First-principles data

compound & symmetry & theory & ΔEf [eV/atom] \\
\hline
TaNb2MoP4 & P3m1 & HSE06 hybrid DFT & -1.0 \\